Relaxed structures from a DFT study of interstitial O near the interface of amorphous HfO2 on amorphous InGaZnO4

They can include metastable forms and reference structures, such as a clean host or a free molecule. Learned potentials proposed many of the starting structures, and made any amorphous part.

A periodic cell (Ga20Hf40In20O161Zn20, charge +1, net moment 1 μB), relaxed in HSE06:
261
Lattice="11 0 0 0 11 0 0 0 26.3517" pbc="T T T"
O 7.923 1.091 0.069
O 6.055 8.43 0.111
In 1.71 9.331 0.25
O 4.353 5.743 0.433
O 5.197 0.105 0.495
Ga 0.836 4.328 0.713
O 3.427 8.3 0.668
In 9.615 2.086 0.943
O 10.375 5.604 0.874
Zn 5.215 2.039 1.018
O 0.187 7.969 1.132
O 7.677 9.796 1.514
Zn 6.966 7.478 1.57
O 7.185 5.417 1.66
In 4.84 9.572 1.817
In 1.886 1.032 1.917
In 9.697 9.502 1.886
O 0.732 10.292 1.874
O 0.723 2.816 1.977
O 1.829 5.357 1.975
Zn 7.264 0.601 2.063
O 3.629 2.156 2.218
Ga 8.994 5.506 2.22
In 3.617 6.621 2.183
O 8.76 7.438 2.329
O 6.574 2.406 2.422
Ga 0.642 6.759 2.468
O 9.225 3.669 2.643
O 9.234 0.889 2.709
O 5.346 7.744 2.765
O 3.202 10.447 2.832
Zn 2.937 3.796 2.877
Zn 6.186 4.224 2.866
O 1.98 7.819 3.115
O 5.857 10.826 3.408
O 4.508 4.895 3.455
O 10.459 5.924 3.636
Ga 1.634 9.611 3.57
Zn 4.253 0.937 3.709
Zn 8.137 2.454 3.848
In 0.087 3.837 3.792
O 10.277 9.273 3.947
O 1.197 0.603 4.106
O 7.662 5.956 4.537
In 9.101 7.574 4.538
In 10.175 0.347 4.613
O 1.98 4.013 4.57
In 5.79 7.147 4.709
O 3.681 6.829 4.95
Ga 6.827 10.349 4.865
O 7.262 8.615 5.007
O 6.807 3.237 5.104
O 10.203 2.642 5.215
O 8.169 0.625 5.271
O 3.742 1.696 5.404
O 2.044 9.425 5.423
In 3.647 4.818 5.505
Ga 7.266 4.803 5.916
In 2.002 0.624 6.068
Zn 5.427 2.15 6.087
Ga 2.988 8.018 6.111
O 5.959 0.07 6.346
O 5.638 5.609 6.299
O 9.888 7.481 6.5
O 10.952 10.71 6.52
O 4.719 8.483 6.73
Zn 0.355 8.764 6.779
Ga 10.617 3.055 6.957
Ga 7.71 0.97 7.091
O 1.817 7.429 7.389
O 3.292 4.448 7.511
O 0.023 4.765 7.495
O 8.301 4.908 7.451
Ga 4.825 10.151 7.468
O 0.977 1.91 7.597
O 6.452 2.22 7.746
Ga 9.726 6.113 7.671
Zn 5.551 6.981 7.685
O 3.083 10.721 7.69
O 9.178 2.164 7.785
Zn 1.74 5.571 7.99
O 8.411 10.607 8.114
In 10.36 0.373 8.426
O 7.152 7.304 8.712
In 7.805 3.438 8.944
O 0.494 9.508 8.916
Zn 2.041 2.196 9.137
O 5.682 10.389 9.06
Ga 4.209 4.472 9.179
O 4.504 6.38 9.197
Ga 2.286 9.96 9.195
In 7.491 9.212 9.267
O 10.164 6.727 9.428
Zn 5.497 1.364 9.484
O 3.929 2.641 9.556
O 3.578 8.845 9.863
O 6.091 4.454 9.957
O 2.384 5.326 9.993
Ga 10.821 8.374 10.244
O 2.168 0.414 10.277
O 7.145 1.962 10.325
O 10.093 0.886 10.4
Ga 3.122 7.062 10.373
In 6.291 6.52 10.505
O 8.98 3.974 10.685
O 9.145 9.093 10.708
O 1.336 2.707 10.92
Ga 9.597 5.7 10.868
O 1.438 7.823 11.028
Ga 4.733 9.803 11.01
O 6.284 8.719 11.089
O 4.961 0.571 11.34
In 8.35 0.714 11.391
Zn 0.651 0.572 11.525
Ga 1.689 4.388 11.503
In 3.361 1.822 11.582
O 8.114 6.464 11.643
Zn 6.863 3.383 11.708
O 4.462 6.68 11.815
O 0.062 5.246 11.915
O 3.427 3.909 12.122
In 9.951 3.214 12.529
In 8.027 8.612 12.47
O 0.497 9.831 12.509
O 3.68 9.235 12.648
Ga 1.792 8.543 12.8
O 8.049 2.224 12.897
Ga 4.426 5.179 12.874
O 7.644 10.617 12.946
O 6.147 4.505 13.11
O 10.876 1.483 13.172
O 10.345 7.358 13.233
Zn 5.137 8.038 13.332
O 2.779 1.011 13.396
O 2.037 6.777 13.53
O 1.179 3.848 13.591
Zn 7.729 5.804 13.659
O 6.89 7.551 13.762
O 9.699 8.244 13.945
O 9.454 4.657 13.962
Zn 10.548 10.571 13.984
Hf 0.403 5.625 14.173
Zn 3.369 10.341 14.299
Hf 1.503 2.07 14.498
Hf 7.439 0.99 14.593
O 4.292 5.584 14.69
O 1.9 8.884 14.844
O 5.696 2.302 15.063
O 4.641 8.359 15.239
O 9.068 10.941 15.201
Hf 5.687 4.274 15.389
Hf 3.013 7.164 15.39
O 0.742 0.299 15.525
O 7.379 5.206 15.588
O 8.479 2.387 15.705
O 6.159 10.878 15.748
O 2.923 2.652 15.855
O 0.152 2.781 15.927
O 1.724 5.596 15.869
O 10.291 6.018 15.862
Hf 9.193 4.299 16.16
O 3.47 10.777 16.157
Hf 10.021 1.176 16.523
Hf 4.588 1.339 16.558
Hf 5.816 9.085 16.755
Hf 1.27 9.71 16.786
O 7.483 8.075 16.934
O 2.361 7.842 17.205
O 10.786 8.24 17.169
O 5.428 4.298 17.323
Hf 1.79 3.371 17.488
Hf 0.588 6.391 17.469
O 10.88 4.34 17.638
O 5.04 7.412 17.812
O 10.48 10.608 17.762
O 8.308 4.676 17.909
O 5.889 1.496 18.074
Hf 6.73 6.139 18.159
Hf 9.021 8.759 18.152
O 9.355 1.975 18.262
O 3.506 2.32 18.271
O 2.248 10.259 18.381
O 5.142 9.906 18.543
O 7.973 10.424 18.549
O 2.091 5.159 18.575
O 1.067 1.992 18.656
Hf 3.545 8.521 19.047
Hf 5.244 3.241 19.181
O 8.106 7.21 19.217
Hf 9.821 3.761 19.284
O 10.581 6.155 19.314
Hf 9.685 0.409 19.623
Hf 2.577 0.864 19.696
O 5.817 5.329 19.687
O 1.672 7.789 19.734
Hf 6.327 0.258 19.765
O 9.987 9.034 19.953
O 6.856 2.545 20.204
O 4.577 1.293 20.381
Hf 1.365 5.783 20.394
O 8.612 4.769 20.488
O 0.54 0.189 20.609
O 3.028 9.948 20.626
O 9.727 2.188 20.714
O 0.394 4.05 20.72
O 4.279 7.608 20.66
O 4.185 3.843 20.808
O 8.124 0.171 20.915
Hf 9.245 6.651 20.916
Hf 0.786 9.148 21.054
O 2.282 2.016 21.392
O 6.006 9.929 21.455
Hf 4.657 5.736 21.608
Hf 7.547 3.587 21.774
O 0.139 7.026 21.752
Hf 0.382 2.238 21.868
O 7.946 7.823 21.88
O 2.539 5.943 21.991
Hf 4.138 2.349 22.337
O 6.495 5.239 22.28
Hf 4.194 9.248 22.269
Hf 7.917 9.777 22.388
O 2.082 8.7 22.602
O 10.095 9.558 22.57
O 8.915 5.568 22.827
O 4.061 0.247 22.858
O 6.181 2.46 22.91
O 5.081 7.405 23.096
O 8.775 2.845 23.21
O 4.14 4.296 23.223
O 0.604 0.82 23.452
O 0.426 3.393 23.524
Hf 1.53 6.979 23.453
Hf 7.235 6.737 23.569
O 8.523 0.113 24.015
O 7.243 8.784 24.105
O 3.256 2.12 24.311
Hf 9.698 4.406 24.319
Hf 10.411 10.411 24.376
O 3.972 9.289 24.506
O 6.133 0.333 24.604
Hf 7.37 1.977 24.552
O 0.087 6.021 24.575
O 2.945 6.364 24.702
Hf 4.137 0.255 24.888
O 5.88 5.875 24.895
O 0.626 8.63 24.897
Hf 1.202 2.063 24.997
Hf 3.968 4.372 25.187
O 8.499 6.396 25.22
Hf 4.573 7.443 25.318
O 8.178 3.658 25.483
O 5.514 3.119 25.791
Hf 10.159 7.274 25.849
Hf 7.292 10.03 25.787
O 10.825 0.779 25.928
O 10.696 3.314 25.928
O 9.311 9.244 25.881
O 2.222 3.701 26.003
O 2.391 0.377 26.136
Zn 6.798 4.791 26.227

A periodic cell (Ga20Hf40In20O161Zn20, charge +1, net moment 1 μB), relaxed in HSE06:
261
Lattice="11 0 0 0 11 0 0 0 26.3517" pbc="T T T"
O 7.92 1.091 0.07
O 6.053 8.43 0.111
In 1.709 9.331 0.251
O 4.352 5.743 0.433
O 5.194 0.105 0.496
Ga 0.835 4.329 0.713
O 3.426 8.3 0.668
In 9.611 2.089 0.942
O 10.374 5.604 0.874
Zn 5.213 2.039 1.017
O 0.186 7.969 1.132
O 7.675 9.796 1.515
Zn 6.965 7.479 1.571
O 7.184 5.418 1.661
In 4.838 9.572 1.817
In 1.884 1.032 1.917
In 9.696 9.503 1.886
O 0.731 10.292 1.874
O 0.722 2.817 1.977
O 1.827 5.358 1.975
Zn 7.263 0.601 2.063
O 3.628 2.156 2.217
Ga 8.993 5.506 2.219
In 3.615 6.621 2.182
O 8.759 7.438 2.329
O 6.572 2.406 2.423
Ga 0.641 6.76 2.469
O 9.223 3.67 2.642
O 9.232 0.891 2.709
O 5.344 7.744 2.765
O 3.201 10.448 2.832
Zn 2.935 3.796 2.878
Zn 6.184 4.225 2.864
O 1.979 7.819 3.116
O 5.855 10.826 3.408
O 4.506 4.895 3.456
O 10.458 5.925 3.637
Ga 1.634 9.612 3.57
Zn 4.251 0.939 3.709
Zn 8.135 2.455 3.848
In 0.085 3.837 3.792
O 10.273 9.274 3.947
O 1.195 0.604 4.107
O 7.66 5.957 4.537
In 9.099 7.574 4.538
In 10.173 0.348 4.612
O 1.978 4.014 4.57
In 5.788 7.147 4.709
Ga 6.825 10.349 4.865
O 3.679 6.829 4.951
O 7.26 8.615 5.008
O 6.806 3.236 5.105
O 10.201 2.642 5.215
O 8.168 0.625 5.271
O 3.74 1.697 5.404
O 2.042 9.425 5.424
In 3.645 4.818 5.505
Ga 7.264 4.803 5.916
In 2.001 0.625 6.068
Zn 5.425 2.15 6.087
Ga 2.987 8.018 6.112
O 5.957 0.071 6.346
O 5.637 5.609 6.299
O 9.886 7.482 6.5
O 10.95 10.71 6.52
O 4.717 8.483 6.731
Zn 0.353 8.765 6.778
Ga 10.615 3.056 6.957
Ga 7.709 0.971 7.091
O 1.815 7.43 7.389
O 3.29 4.448 7.511
O 0.021 4.765 7.495
O 8.3 4.908 7.451
Ga 4.824 10.151 7.469
O 0.975 1.911 7.598
O 6.451 2.22 7.747
Ga 9.724 6.113 7.671
Zn 5.549 6.981 7.685
O 3.082 10.722 7.69
O 9.177 2.164 7.784
Zn 1.738 5.572 7.99
O 8.409 10.607 8.114
In 10.358 0.373 8.426
O 7.151 7.304 8.712
In 7.803 3.438 8.944
O 0.492 9.509 8.916
Zn 2.04 2.196 9.137
O 5.68 10.389 9.06
Ga 4.207 4.472 9.179
O 4.502 6.38 9.198
Ga 2.284 9.961 9.196
In 7.489 9.212 9.266
O 10.162 6.728 9.427
Zn 5.496 1.364 9.484
O 3.927 2.642 9.556
O 3.576 8.846 9.863
O 6.09 4.454 9.957
O 2.382 5.326 9.993
Ga 10.82 8.374 10.244
O 2.167 0.415 10.277
O 7.144 1.962 10.326
O 10.092 0.887 10.4
Ga 3.121 7.063 10.373
In 6.289 6.52 10.506
O 8.979 3.974 10.685
O 9.143 9.094 10.708
O 1.335 2.708 10.92
Ga 9.596 5.7 10.867
O 1.437 7.823 11.028
Ga 4.732 9.804 11.01
O 6.283 8.719 11.089
O 4.96 0.571 11.34
In 8.348 0.714 11.391
Zn 0.649 0.573 11.525
Ga 1.687 4.388 11.503
In 3.36 1.823 11.582
O 8.112 6.464 11.643
Zn 6.861 3.384 11.708
O 4.46 6.681 11.815
O 0.06 5.247 11.914
O 3.425 3.909 12.121
In 9.949 3.215 12.529
In 8.025 8.612 12.47
O 0.495 9.832 12.509
O 3.678 9.235 12.648
Ga 1.791 8.543 12.8
O 8.047 2.225 12.897
Ga 4.425 5.179 12.874
O 7.643 10.618 12.946
O 6.146 4.505 13.11
O 10.875 1.484 13.172
O 10.344 7.359 13.233
Zn 5.136 8.038 13.332
O 2.777 1.012 13.395
O 2.036 6.777 13.529
O 1.177 3.848 13.59
Zn 7.727 5.804 13.659
O 6.889 7.551 13.762
O 9.698 8.244 13.944
O 9.453 4.657 13.962
Zn 10.546 10.572 13.983
Hf 0.402 5.625 14.173
Zn 3.368 10.341 14.299
Hf 1.501 2.07 14.498
Hf 7.437 0.991 14.593
O 4.29 5.584 14.69
O 1.898 8.884 14.844
O 5.694 2.303 15.063
O 4.64 8.359 15.239
O 9.066 10.942 15.201
Hf 5.685 4.274 15.389
Hf 3.011 7.164 15.39
O 0.74 0.299 15.525
O 7.378 5.206 15.587
O 8.478 2.387 15.706
O 6.158 10.878 15.748
O 2.922 2.653 15.854
O 0.151 2.781 15.927
O 1.723 5.596 15.869
O 10.29 6.018 15.862
Hf 9.192 4.3 16.16
O 3.468 10.777 16.157
Hf 10.019 1.177 16.524
Hf 4.587 1.339 16.558
Hf 5.814 9.086 16.755
Hf 1.267 9.711 16.786
O 7.481 8.076 16.934
O 2.359 7.842 17.205
O 10.784 8.241 17.169
O 5.426 4.298 17.323
Hf 1.788 3.371 17.488
Hf 0.586 6.391 17.469
O 10.878 4.34 17.637
O 5.038 7.412 17.812
O 10.478 10.609 17.762
O 8.306 4.677 17.909
O 5.887 1.497 18.074
Hf 6.728 6.14 18.16
Hf 9.019 8.759 18.153
O 9.353 1.976 18.262
O 3.504 2.32 18.271
O 2.246 10.259 18.381
O 5.14 9.907 18.543
O 2.089 5.16 18.575
O 7.971 10.425 18.55
O 1.065 1.992 18.655
Hf 3.543 8.521 19.047
Hf 5.242 3.241 19.181
O 8.104 7.211 19.217
Hf 9.819 3.762 19.284
O 10.579 6.155 19.314
Hf 9.683 0.41 19.624
Hf 2.575 0.864 19.696
O 5.815 5.329 19.688
O 1.67 7.789 19.733
Hf 6.325 0.258 19.766
O 9.986 9.034 19.953
O 6.854 2.545 20.204
O 4.575 1.293 20.381
Hf 1.363 5.784 20.394
O 8.61 4.77 20.488
O 0.538 0.189 20.609
O 3.026 9.948 20.626
O 9.724 2.189 20.715
O 0.392 4.05 20.719
O 4.277 7.608 20.66
O 4.183 3.843 20.808
O 8.123 0.172 20.915
Hf 9.243 6.652 20.916
Hf 0.784 9.148 21.054
O 2.28 2.016 21.391
O 6.004 9.93 21.455
Hf 4.655 5.736 21.608
Hf 7.545 3.587 21.775
O 0.138 7.026 21.752
Hf 0.38 2.239 21.868
O 7.944 7.824 21.88
O 2.538 5.943 21.992
Hf 4.136 2.349 22.337
O 6.493 5.239 22.28
Hf 4.192 9.248 22.269
Hf 7.916 9.777 22.388
O 2.08 8.7 22.602
O 10.093 9.559 22.57
O 8.914 5.569 22.826
O 4.058 0.247 22.858
O 6.179 2.46 22.91
O 5.08 7.405 23.096
O 8.771 2.846 23.213
O 4.139 4.296 23.224
O 0.602 0.821 23.452
O 0.423 3.393 23.524
Hf 1.528 6.979 23.454
Hf 7.234 6.737 23.568
O 8.521 0.113 24.016
O 7.243 8.783 24.106
O 3.254 2.121 24.311
Hf 9.695 4.407 24.321
Hf 10.409 10.412 24.377
O 3.97 9.289 24.507
O 6.131 0.332 24.604
Hf 7.367 1.978 24.554
O 0.086 6.022 24.576
O 2.944 6.363 24.703
Hf 4.135 0.255 24.888
O 5.879 5.875 24.894
O 0.624 8.63 24.897
Hf 1.2 2.064 24.997
Hf 3.967 4.371 25.187
O 8.498 6.394 25.22
Hf 4.572 7.443 25.318
O 8.178 3.657 25.489
O 5.514 3.118 25.79
Hf 10.158 7.274 25.849
Hf 7.29 10.03 25.787
O 10.823 0.78 25.928
O 10.696 3.316 25.929
O 9.309 9.245 25.882
O 2.221 3.701 26.004
O 2.389 0.377 26.136
Zn 6.797 4.792 26.227

A periodic cell (Ga20Hf40In20O161Zn20), relaxed in HSE06:
261
Lattice="11 0 0 0 11 0 0 0 26.3517" pbc="T T T"
O 7.928 1.096 0.053
O 6.067 8.423 0.105
In 1.716 9.331 0.249
O 4.361 5.74 0.425
O 5.206 0.106 0.479
Ga 0.846 4.334 0.704
O 3.439 8.299 0.659
In 9.621 2.089 0.939
O 10.381 5.606 0.87
Zn 5.237 2.043 1.012
O 0.19 7.975 1.129
O 7.687 9.806 1.502
Zn 6.977 7.474 1.575
O 7.191 5.41 1.678
In 4.864 9.576 1.806
In 1.897 1.046 1.908
In 9.706 9.508 1.896
O 0.749 10.296 1.875
O 0.734 2.827 1.967
O 1.84 5.369 1.964
Zn 7.285 0.608 2.067
O 3.643 2.176 2.201
Ga 9.005 5.515 2.226
In 3.637 6.622 2.182
O 8.769 7.445 2.329
O 6.594 2.408 2.413
Ga 0.659 6.771 2.468
O 9.241 3.675 2.643
O 9.258 0.886 2.704
O 5.359 7.754 2.766
O 3.227 10.479 2.786
Zn 2.962 3.807 2.889
Zn 6.218 4.217 2.937
O 1.999 7.833 3.106
O 5.875 10.834 3.405
O 4.519 4.917 3.465
O 10.474 5.936 3.633
Ga 1.69 9.634 3.56
Zn 4.275 0.955 3.697
In 0.104 3.845 3.789
Zn 8.179 2.452 3.868
O 10.275 9.282 3.95
O 1.211 0.635 4.099
O 7.674 5.983 4.547
In 10.207 0.339 4.632
O 1.993 4.044 4.566
In 9.124 7.584 4.565
In 5.801 7.18 4.726
Ga 6.85 10.376 4.867
O 3.693 6.868 4.962
O 7.281 8.641 5
O 6.809 3.287 5.058
O 10.213 2.667 5.217
O 8.197 0.657 5.266
O 3.768 1.733 5.383
O 2.195 9.521 5.37
In 3.643 4.864 5.524
Ga 7.28 4.828 5.928
In 2.046 0.634 6.067
Zn 5.451 2.176 6.08
Ga 3.015 8.08 6.117
O 5.984 0.103 6.34
O 5.651 5.635 6.307
O 9.878 7.496 6.532
O 0.011 10.685 6.537
O 4.758 8.507 6.742
Ga 10.634 3.108 6.96
Zn 0.318 8.759 6.95
Ga 7.734 0.99 7.106
O 1.824 7.498 7.375
O 3.282 4.527 7.526
O 0.025 4.812 7.52
O 8.312 4.916 7.457
Ga 4.875 10.173 7.488
O 0.999 1.947 7.575
O 6.481 2.261 7.729
Zn 5.588 7.007 7.707
O 3.135 10.754 7.701
O 9.203 2.192 7.776
Ga 9.702 6.162 7.758
Zn 1.726 5.65 8.037
O 8.461 10.61 8.081
In 10.394 0.422 8.424
O 7.202 7.313 8.711
In 7.838 3.468 8.967
O 0.546 9.59 9.005
Zn 2.054 2.279 9.123
O 5.754 10.436 9.055
Ga 4.212 4.547 9.198
O 4.535 6.446 9.223
Ga 2.354 10.038 9.235
In 7.541 9.226 9.277
Zn 5.519 1.413 9.486
O 10.153 6.805 9.455
O 3.944 2.715 9.559
O 3.618 8.916 9.923
O 6.111 4.492 9.986
O 2.435 5.369 10.009
O 2.195 0.526 10.254
O 7.191 1.977 10.311
O 10.09 0.957 10.382
Ga 3.174 7.13 10.445
In 6.334 6.561 10.535
Ga 10.91 8.723 10.552
O 8.986 4.035 10.711
O 9.108 9.222 10.758
O 1.304 2.781 10.901
Ga 9.631 5.777 10.872
O 1.474 7.76 11.072
O 6.352 8.73 11.078
Ga 4.818 9.848 11.09
O 4.988 0.655 11.314
In 8.361 0.689 11.397
Zn 0.672 0.698 11.504
Ga 1.681 4.454 11.493
In 3.373 1.879 11.577
Zn 6.874 3.4 11.711
O 8.149 6.505 11.699
O 4.509 6.682 11.842
O 0.063 5.277 11.945
O 3.362 3.93 12.204
O 0.446 9.8 12.195
In 9.932 3.211 12.525
In 8.078 8.597 12.559
O 3.928 9.318 12.682
O 8.012 2.216 12.899
Ga 4.412 5.195 12.905
Ga 1.411 8.303 12.901
O 7.56 10.62 12.934
O 6.134 4.493 13.146
O 10.755 1.391 13.157
O 2.646 0.998 13.308
O 10.619 7.51 13.278
Zn 5.194 8.091 13.387
O 2.103 6.593 13.511
O 1.004 3.767 13.632
Zn 7.73 5.815 13.706
O 6.9 7.545 13.84
O 9.758 8.466 13.931
Zn 10.415 10.412 13.898
O 9.391 4.642 13.976
Hf 0.316 5.617 14.173
Zn 3.301 10.321 14.183
Hf 1.386 1.99 14.489
Hf 7.338 0.963 14.563
O 4.29 5.514 14.747
O 1.847 8.803 14.727
O 5.586 2.247 15.06
O 8.905 10.897 15.213
Hf 2.999 7.081 15.348
O 4.616 8.272 15.308
O 0.594 0.195 15.434
Hf 5.697 4.219 15.392
O 8.37 2.369 15.7
O 7.359 5.198 15.662
O 6.028 10.829 15.731
O 2.815 2.562 15.847
O 1.674 5.556 15.869
O 10.239 5.984 15.885
O 0.053 2.688 15.956
O 3.279 10.747 16.062
Hf 9.169 4.24 16.174
Hf 9.9 1.092 16.488
Hf 4.5 1.247 16.532
Hf 1.27 9.697 16.733
Hf 5.823 9.016 16.75
O 7.486 8.002 16.935
O 2.349 7.824 17.157
O 10.781 8.215 17.155
O 5.399 4.27 17.327
Hf 1.741 3.323 17.48
Hf 0.574 6.368 17.457
O 10.862 4.307 17.634
O 10.47 10.58 17.748
O 8.302 4.599 17.943
O 5.054 7.382 17.862
O 5.84 1.462 18.038
Hf 6.736 6.085 18.136
Hf 9.018 8.711 18.136
O 9.32 1.927 18.256
O 3.463 2.269 18.253
O 2.221 10.243 18.356
O 5.095 9.9 18.492
O 7.95 10.375 18.515
O 2.081 5.117 18.564
O 1.029 1.995 18.717
Hf 3.535 8.489 19.02
Hf 5.213 3.201 19.151
O 8.113 7.158 19.207
Hf 9.815 3.708 19.278
O 10.582 6.127 19.312
Hf 9.688 0.37 19.606
Hf 6.312 0.238 19.726
Hf 2.553 0.833 19.69
O 5.828 5.28 19.686
O 1.669 7.755 19.707
O 9.982 9.005 19.941
O 6.832 2.497 20.172
O 4.556 1.263 20.363
Hf 1.363 5.746 20.378
O 8.634 4.727 20.512
O 0.537 0.151 20.604
O 4.27 7.585 20.647
O 3.013 9.914 20.605
O 9.72 2.142 20.711
O 0.384 4.026 20.731
O 4.172 3.817 20.793
O 8.111 0.14 20.88
Hf 9.245 6.626 20.912
Hf 0.789 9.111 21.033
O 2.273 1.987 21.392
O 5.993 9.911 21.427
Hf 4.663 5.713 21.587
Hf 7.512 3.55 21.74
O 0.144 7.013 21.74
Hf 0.374 2.217 21.858
O 7.937 7.814 21.86
O 2.539 5.921 21.978
Hf 4.193 9.225 22.249
Hf 4.125 2.326 22.321
O 6.502 5.219 22.273
Hf 7.912 9.765 22.369
O 2.08 8.68 22.591
O 10.083 9.544 22.562
O 4.054 0.226 22.844
O 8.93 5.601 22.836
O 6.164 2.432 22.892
O 5.085 7.39 23.08
O 8.747 2.856 23.192
O 4.144 4.281 23.21
O 0.603 0.808 23.447
Hf 1.534 6.959 23.44
O 0.409 3.376 23.515
Hf 7.239 6.732 23.559
O 8.521 0.11 24
O 7.239 8.779 24.092
O 3.254 2.107 24.297
Hf 9.694 4.404 24.306
Hf 10.407 10.401 24.365
Hf 7.357 1.983 24.548
O 3.977 9.275 24.495
O 6.133 0.327 24.589
O 0.092 6.013 24.574
O 2.955 6.353 24.689
Hf 4.137 0.243 24.875
O 5.885 5.864 24.887
O 0.631 8.624 24.892
Hf 1.199 2.057 24.989
Hf 3.978 4.366 25.172
O 8.495 6.402 25.226
Hf 4.58 7.436 25.313
O 8.178 3.663 25.475
O 5.528 3.108 25.768
Hf 10.163 7.271 25.847
Hf 7.298 10.031 25.776
O 10.824 0.776 25.92
O 10.699 3.317 25.923
O 9.312 9.241 25.868
O 2.225 3.702 25.984
O 2.393 0.375 26.123
Zn 6.805 4.798 26.24
